Calculated properties

compound & space group & functional & remark & highest Γ-point phonon frequency [cm^-1] \\
\hline
NbW$_{4}$Mo & Amm2, #38 & PET-MAD-S 1.6 (machine-learned potential) & without LO-TO splitting & 226 \\
Ru$_{5}$Ni$_{3}$ & P3m1, #156 & r2SCAN & without LO-TO splitting & 282 \\
BaScZn$_{2}$ & P4/mmm, #123 & PET-OMAD-S (machine-learned potential) & without LO-TO splitting & 186 \\
Sn$_{3}$ZnO$_{4}$ & Amm2, #38 & SevenNet-0+D3(BJ) (machine-learned potential) & doubtful: it relaxed to a cell whose proportions differ from the given one's by over 8%; without LO-TO splitting & 449 \\